{"compound": "Si on Ga's site with added H near the interface of Al2SiO5 on GaN(0001)", "system": "3.5 Å into the GaN from interface 1, the Ga face, (0001), of GaN against Al2SiO5", "method": "TASK", "remark": "one site in one model; the passivant doesn't stay bonded at the defect; the same calculation in HSE06 missed its lab check", "energy of the +2/0 transition level relative to the valence-band edge of GaN [eV]": 1.98}